DFT results

formula & space group & case & functional & result \\
\hline
bixbyite diindium trioxide & - & interstitial N, defect charge 0, electron spin 1/2, point symmetry ~C1 & r2SCAN on HSE06 geometries & sum of In atomic spin populations 0.03 electrons; sum of N atomic spin populations 0.54 electrons; sum of O atomic spin populations 0.43 electrons \\
diamond cubic elemental silicon & - & complex of a substitutional In dopant and a substitutional Sn dopant, q = 0, S = 1/2, approximately C_3v symmetry & r2SCAN on HSE06 geometries & sum of In atomic spin populations 0.13 electrons; sum of Si atomic spin populations 0.64 electrons; sum of Sn atomic spin populations 0.23 electrons \\
zinc blende indium monophosphide & F-43m & In self-interstitial, q = +2, S = 1/2, approximately Td symmetry & r2SCAN on HSE06 geometries & sum of In atomic spin populations 0.55 electrons; sum of P atomic spin populations 0.45 electrons \\